DFT results

| Compound | Symmetry | System | Functional | Remark | Result | measured |
|---|---|---|---|---|---|---|
| LaTeF | P6$_3$/mmc | - | DFT (r2SCAN) | - | V/N 24.3 Å³/atom | - |
| Cu2GaFeTe4 | I-4 | - | hybrid DFT (HSE06) | - | calculated electronic band gap 0.00 eV | - |
| CaMg$_2$Ag$_2$ | I4/mmm | - | DFT (LDA) | - | V/N 21.7 Å³/atom | - |
| montroydite (HgO) | Pnma | - | GW (G₀W₀@r²SCAN) | - | calculated smallest valence-to-conduction band gap at the same k-point 3.077 eV | - |
| LiCuHfBr6 | R3 | +2.25% shear strain between [1-100] and [0001] | r²SCAN+D3(BJ) | - | total energy per atom referenced to zero strain 0.235 meV atom⁻¹; shear stress 0.125 GPa | - |
| γ-GaSe | R3m | +3% shear strain between [11-20] and [1-100] | PET-OMAD-S+D3(BJ) (machine-learned potential) | without LO-TO splitting | top zone-centre optical mode 307 cm⁻¹ | unstrained GaSe (γ, R3m): highest zone-centre phonon 307.4 cm⁻¹ (single crystal, 298 K, A1 mode, Raman scattering) |
| InTiPt6 | P4/mmm | - | hybrid DFT (HSE06) | - | mean density of states in a window of roughly ±0.2 eV centred on E$_F$ 0.436 states/eV per atom; G$_{Hill}$ 86.41 GPa; Young's modulus (Voigt–Reuss–Hill average) 231.1 GPa; elastic tensor component C$_{11}$ 317.9 GPa; elastic tensor component C$_{12}$ 194.6 GPa; elastic tensor component C$_{13}$ 197.3 GPa | - |
| V$_5$RuSi$_2$ | P$\bar{4}$m2 | using the V$_5$RuGe$_2$ cell parameters | HSEsol | - | mean density of states in a window of roughly ±0.2 eV centred on E$_F$ 0.362 states/eV per atom | - |
| BeS | P42/mnm | - | DD-RSH-CAM | - | calculated electronic band gap 4.90 eV | BeS (F-43m): band gap 5.5 eV |
| CsYHgF$_6$ | P312 | -1% uniaxial strain parallel to [0001] | PET-MAD-S 1.6 (machine-learned potential) | - | total energy per atom referenced to zero strain 0.109 meV atom⁻¹; axial stress under uniaxial loading (tensile positive) -0.157 GPa | - |
| CdZnSSe | P$\bar{4}$m2 | - | DFT (r2SCAN) | - | wavenumber of the lowest-lying optical phonon at the Brillouin zone centre (negative if imaginary) 45.10 cm⁻¹; one-third of the trace of the high-frequency dielectric tensor 6.015; n$_∞$ (orientational average) 2.453 | - |
| Mo$_2$IrCuAl$_2$ | F222 | - | DFT-PBEsol | - | longitudinal sound velocity v$_l$ (polycrystalline) 5.527 km s⁻¹; transverse elastic wave velocity in the polycrystal 2.523 km s⁻¹; θ$_D$^el 345.9 K | - |